Calculated properties

C3Si (Pmma), +4.5% biaxial strain in the (001) plane; GFN1-xTB (tight binding); E_strain 50.40 meV atom⁻¹; average in-plane normal stress (+ tensile, − compressive) 20.47 GPa
Al5Ag3 (Cm), -2% biaxial strain in the (001) plane; PET-MAD-S 1.6 (machine-learned potential); E_strain 6.025 meV atom⁻¹; average in-plane normal stress (+ tensile, − compressive) -3.100 GPa
In2Ni3Se2 shandite, -0.5% uniaxial strain along [1-100]; PET-OMAD-S (machine-learned potential); E_strain 0.112 meV atom⁻¹; tension-positive uniaxial stress -0.441 GPa
In3VO7 (R3m), +2% biaxial strain in the (0001) plane, other dimensions held; DFT (PBEsol); E_strain 6.381 meV atom⁻¹; average in-plane normal stress (+ tensile, − compressive) 3.640 GPa
AlBSb2 (R3m), +0.75% biaxial strain in the (10-10) plane; MACE-MPA-0 (machine-learned potential); E_strain 0.894 meV atom⁻¹; average in-plane normal stress (+ tensile, − compressive) 0.800 GPa
InBa5 (P4/mmm), +2% uniaxial strain along [100]; PET-OMat-S (machine-learned potential); E_strain 1.223 meV atom⁻¹; tension-positive uniaxial stress 0.342 GPa
Sc4C3 (I-43d), -1.6% biaxial strain in the (110) plane; r²SCAN-L; E_strain 5.675 meV atom⁻¹; average in-plane normal stress (+ tensile, − compressive) -3.888 GPa
BaSrZr2O6 (Amm2), +1% biaxial strain in the (100) plane; rigid-ion Morse (force field) (remark: doubtful); E_strain 3.799 meV atom⁻¹; average in-plane normal stress (+ tensile, − compressive) 4.060 GPa
pyrite-type platinum(IV) oxide, +1.2% biaxial strain in the (111) plane; mBEEF; E_strain 4.540 meV atom⁻¹; average in-plane normal stress (+ tensile, − compressive) 6.693 GPa
Zn3AuCd2 (R-3m), +2% biaxial strain in the (0001) plane, other dimensions held; SevenNet-l3i5 (machine-learned potential); E_strain 5.674 meV atom⁻¹; average in-plane normal stress (+ tensile, − compressive) 2.379 GPa
silver tetracyanoborate (AgBC4N4) (P-43m), +1.6% uniaxial strain along [001], other dimensions held; MACE-MPA-0 (machine-learned potential); E_strain 0.602 meV atom⁻¹; tension-positive uniaxial stress 0.633 GPa
GaCd2AgSe4 (Cm), +1% biaxial strain in the (010) plane; BLYP; E_strain 1.117 meV atom⁻¹; average in-plane normal stress (+ tensile, − compressive) 0.603 GPa